{"compound": "ion-pair production in the gas phase (e + Fe(CO)₃(NH₃) → NH₃⁺ + Fe(CO)₃⁻ + e)", "method": "ωB97M-V//ωB97X-D3(BJ)", "remark": "not checked against measurements; a ground state's spin is unsure", "thermochemical threshold energy at 0 K [eV]": 9.97}
{"compound": "cubic Y₂O₃", "system": "Vac_O, charge -1, spin 1/2, about C1 symmetry, nucleus: O with 4 Y at 2.21 to 2.29 Å, 4.54 Å from the atom with the most spin", "method": "PBEsol on HSE06 geometries", "remark": "the sign means little, as η is near 1", "quadrupole coupling eQVzz/h of ¹⁷O [MHz]": 1.05}
{"compound": "1T-HfS2", "space_group": "P-3m1", "system": "Ru on Hf's site", "method": "r2SCAN+rVV10 with HSE06 band edges", "remark": "a further charge may be stable", "highest stable charge [e]": 1, "lowest stable charge [e]": -2}
{"compound": "bare W(110)", "system": "MoCl5 adsorbed on a full inhibitor layer of ethanol (bound by EtOH → C2H5O* + ½ H2; 6.7 per nm²), 1.48 nm² cell", "method": "transition-state theory on rev-vdW-DF2//r2SCAN+rVV10", "remark": "not checked against measurements; each molecule is taken to wait as the bound ion; the adsorbed precursor is ionized, so this holds only at about one per cell; with estimated vibrations", "Arrhenius activation energy of molecular desorption (400 °C) [eV]": 1.55, "log10 of the rate constant of molecular desorption in s⁻¹ (250 °C)": 1.9, "log10 of the rate constant of molecular desorption in s⁻¹ (400 °C)": 5.3, "log10 of the rate constant of molecular desorption in s⁻¹ (550 °C)": 7.4}